formula & symmetry & system & theory & remark & result \\
\hline
V₂ZnN & R3̄m & neutral missing N atom (Va_N), 28-site supercell & r²SCAN & - & density of states within about 0.4 eV of the Fermi level 0.627 states/eV per atom \\
TiPt₄S₃Se₇ & P3m1 & - & GFN1-xTB (tight binding) & doubtful: the average over energy may be far from the value at the Fermi level itself, and can even change the other way & density of states within about 0.4 eV of the Fermi level 0.532 states/eV per atom \\
Ta₂Mo₂S₅Se₃ & P3m1 & - & r²SCAN+rVV10 & - & density of states within about 0.4 eV of the Fermi level 0.350 states/eV per atom \\
yuanjiangite (AuSn) & - & Ta incorporated on the Sn sublattice (Ta_Sn), 1-in-16 replacement & HSE & - & density of states within about 0.4 eV of the Fermi level 0.348 states/eV per atom \\
PdPS (palladium phosphide sulfide) & P2₁3 & neutral native P interstitial (Pᵢ), 24-site supercell & LDA & - & density of states within about 0.4 eV of the Fermi level 0.428 states/eV per atom \\
BaMg2 & P63/mmc & - & HSEsol & - & density of states within about 0.4 eV of the Fermi level 0.687 states/eV per atom \\
YAu₂Si₂ & I4/mmm & Sn incorporated on the Si sublattice (Sn_Si), 1-in-10 replacement & HSE & - & density of states within about 0.4 eV of the Fermi level 0.202 states/eV per atom \\
Pd₃Ag & Cmmm & neutral antisite Ag on the Pd sublattice (Ag_Pd) (next to 2 Ag and 10 Pd), 32-site supercell & GGA-PBEsol & - & density of states within about 0.4 eV of the Fermi level 1.065 states/eV per atom \\
CuAl2-type iron digermanide & - & Sn incorporated on the Ge sublattice (Sn_Ge), 1-in-16 replacement & GGA-PBEsol & - & density of states within about 0.4 eV of the Fermi level 0.569 states/eV per atom; spin polarisation near the Fermi level -31.01 %; net spin moment of the cell 8.458 μB; largest spin moment on one atom 1.230 μB \\
TiCu₃Zn₄ & P4/mmm & - & HISS & - & density of states within about 0.4 eV of the Fermi level 0.381 states/eV per atom \\
TiNbGaC & P6̄m2 & neutral missing Ga atom (V_Ga) (next to 6 Ga and 6 Ti), 32-site supercell & r²SCAN & - & density of states within about 0.4 eV of the Fermi level 0.387 states/eV per atom \\
Au₂GaTe₃ & Cc & - & optB88-vdW & - & density of states within about 0.4 eV of the Fermi level 0.389 states/eV per atom \\
WTiC2 & P31m & - & r²SCAN+rVV10 & - & density of states within about 0.4 eV of the Fermi level 0.407 states/eV per atom \\
Ca₄RhPd₃ & P4/mmm & neutral missing Pd atom (V_Pd) (site 2 of 3), 32-site supercell & LAK & - & density of states within about 0.4 eV of the Fermi level 0.363 states/eV per atom \\
TaFeB & P31m & O incorporated on the B sublattice (O_B) (6-fold site), 1-in-9 replacement & GGA-PBEsol & - & density of states within about 0.4 eV of the Fermi level 0.493 states/eV per atom; spin polarisation near the Fermi level 12.80 %; largest spin moment on one atom 0.409 μB \\
HfTi3C2 & P-3m1 & neutral Hf vacancy, 36-atom cell & HSE & - & density of states within about 0.4 eV of the Fermi level 0.473 states/eV per atom \\
LaNi₄Cu & F4̄3m & - & GGA-PBEsol & - & density of states within about 0.4 eV of the Fermi level 1.018 states/eV per atom \\
BaFe₂C₂ & I4/mmm & - & HSE & - & density of states within about 0.4 eV of the Fermi level 0.388 states/eV per atom \\
VTe₅ & Cmcm & - & rVV10 & - & density of states within about 0.4 eV of the Fermi level 0.406 states/eV per atom; largest spin moment on one atom 1.248 μB \\
FeBiO₄ & Cmmm & - & OFR2 & - & density of states within about 0.4 eV of the Fermi level 0.410 states/eV per atom; spin polarisation near the Fermi level -2.00 %; largest spin moment on one atom 2.954 μB \\
K₂IrF₆ (potassium hexafluoroiridate(IV)) & P3̄m1 & - & GGA-PBEsol & - & density of states within about 0.4 eV of the Fermi level 0.566 states/eV per atom; spin polarisation near the Fermi level -59.15 %; largest spin moment on one atom 0.550 μB \\
Y10Ga3As3 & P-62m & - & HISS & - & density of states within about 0.4 eV of the Fermi level 0.413 states/eV per atom \\
Y₃Sb & P1 & - & r²SCAN & - & density of states within about 0.4 eV of the Fermi level 1.239 states/eV per atom \\
Zr₃TiVAg & I4/mmm & - & PBEsol+SOC & doubtful & density of states within about 0.4 eV of the Fermi level 1.256 states/eV per atom; largest spin moment on one atom 1.100 μB; largest orbital moment on one atom, in size 0.031 μB \\
TiPt2SSe5 & P3m1 & I substituting for S, 1 in 4 & r²SCAN+D3(BJ) & - & density of states within about 0.4 eV of the Fermi level 0.356 states/eV per atom \\
C15 TiCr₂ & - & - & LAK & - & density of states within about 0.4 eV of the Fermi level 0.558 states/eV per atom \\
PbTe₃ & P4/nmm & - & mBEEF & - & density of states within about 0.4 eV of the Fermi level 0.485 states/eV per atom \\
TaMoAs₄ & P2/m & - & LDA & - & density of states within about 0.4 eV of the Fermi level 0.363 states/eV per atom \\
NiCuIn₃ & P3m1 & Ge incorporated on the In sublattice (Ge_In) (next to 3 Cu, 6 In and 2 Ni), 1-in-18 replacement & HSE & doubtful & density of states within about 0.4 eV of the Fermi level 0.216 states/eV per atom \\
MoSi5C6 & P3m1 & neutral Si vacancy (site 1 of 5), 48-atom cell & HSE & - & density of states within about 0.4 eV of the Fermi level 0.125 states/eV per atom \\
Ga₄PBiSb₂ & P4̄2m & - & rMS-RPBEl & - & density of states within about 0.4 eV of the Fermi level 0.069 states/eV per atom \\
ScNiSn & F4̄3m & Pt incorporated on the Ni sublattice (Pt_Ni), 1-in-8 replacement & r²SCAN & - & density of states within about 0.4 eV of the Fermi level 0.852 states/eV per atom \\